ZrSnSe2Te2, sheet, +1.5% biaxial strain in its plane; MACE-MPA-0 (machine-learned potential); E_strain 3.755 meV per atom; mean in-plane stress (σxx + σyy)/2 (negative in compression) 0.834 N/m
Mg2CdZnO4 (Pm), +1.6% biaxial strain in the (001) plane, other dimensions held; r2SCAN meta-GGA; E_strain 5.260 meV per atom; avg. in-plane stress (+ = tension) 3.983 GPa